First-principles data

When the ZrCaO₃(112̄0) surface in R3c, no. 161 (slab thickness = 8.4 Å) is calculated with PBEsol, the E_vac − E_VBM is 6.00 eV.

We ran TASK on the CuLaS₂(112̄0) surface in P3m1, no. 156 (slab thickness = 8.1 Å) and found that its E_vac − E_VBM is 3.68 eV.

We ran LDA on a two-dimensional crystal of Mo₂TiS₃Se₃ in Cm, no. 8 (1L) (remark: doubtful) and found that its E_vac − E_VBM is 6.11 eV.

We ran HSE12s on the CuCoSr₂P₂(112̄0) surface in P6̄m2, no. 187 (slab thickness = 7.8 Å) and found that its E_vac − E_VBM is 3.39 eV.

When a two-dimensional crystal of CuC₂NH₂Br is calculated with HSE06, the E_vac − E_VBM is 5.21 eV.

When a two-dimensional crystal of PtSSe in Cm, no. 8 (2 monolayers) is calculated with r2SCAN (remark: doubtful), the E_vac − E_VBM is 5.40 eV.

When the (110) surface of Ba3In2As4 in C2/m (12.5 Å film) is calculated with MS1, the E_vac − E_VBM is 3.69 eV.

We ran r2SCAN on the AuAgK₂S₂(010) surface in C2/m, no. 12 (slab thickness = 9.5 Å) and found that its E_vac − E_VBM is 4.61 eV.

When the (100) surface of Cd4HgS4Te in Imm2 (8.5 Å film) is calculated with r2SCAN+rVV10, the E_vac − E_VBM is 5.51 eV.

When the Ga₂InPSb₂(010) surface in Cm, no. 8 (slab thickness = 4.2 Å) is calculated with PBEsol, the E_vac − E_VBM is 4.99 eV.

When the CdK₂Cl₄(100) surface in C2/m, no. 12 (slab thickness = 5.7 Å) is calculated with HSE06, the E_vac − E_VBM is 6.78 eV.

We ran PBEsol on a (101̄0) slab of LaLi₃As₂ (about 11 Å thick, with silver in place of the outermost lithium) and found that its E_vac − E_VBM is 4.87 eV.

We ran HISS on the HfGeSi₂O₈(100) surface in Cmm2, no. 35 (slab thickness = 9.2 Å) and found that its E_vac − E_VBM is 8.83 eV.

When the TlAuS₂(100) surface in P4/mbm, no. 127 (slab thickness = 3.7 Å) is calculated with PBEsol, the E_vac − E_VBM is 4.98 eV.

When a two-dimensional crystal of ZrS₃ in P2₁/m, no. 11 (1L) is calculated with r2SCAN+D3(BJ), the E_vac − E_VBM is 6.28 eV.

We ran PBEsol on the inverse perovskite Sr₃GeO(100) surface in Pnma, no. 62 (slab thickness = 3.5 Å) and found that its E_vac − E_VBM is 2.57 eV.

When a two-dimensional crystal of BiSb₃Se₄Te₂ in Cm, no. 8 (3 monolayers) is calculated with LDA (remark: doubtful), the E_vac − E_VBM is 5.51 eV.

We ran rVV10 on a two-dimensional crystal of PtSe₂Br₂ in C2/m, no. 12 (2 monolayers) and found that its E_vac − E_VBM is 6.15 eV.

We ran HISS on the CrLiSe₂(101̄0) surface in P3̄m1, no. 164 (slab thickness = 9.5 Å) and found that its E_vac − E_VBM is 6.36 eV.

When the (10-10) surface of Rb2AgCoCl6 in P-3m1 (5.9 Å film) is calculated with r2SCAN, the E_vac − E_VBM is 5.07 eV.

When the SnBaS₃(010) surface in Pnma, no. 62 (slab thickness = 5.9 Å) is calculated with r2SCAN+D3(BJ), the E_vac − E_VBM is 5.80 eV.

When the AlIn₃N₃P(112̄0) surface in P3m1, no. 156 (slab thickness = 7.1 Å) is calculated with PBEsol, the E_vac − E_VBM is 5.03 eV.

When the In₂GeS(110) surface in I4̄2d, no. 122 (slab thickness = 8.5 Å) is calculated with r2SCAN, the E_vac − E_VBM is 4.98 eV.

When a (001) slab of NdTeCl (about 8 Å thick, with sulfur in place of the outermost tellurium) is calculated with HSE06, the E_vac − E_VBM is 6.27 eV.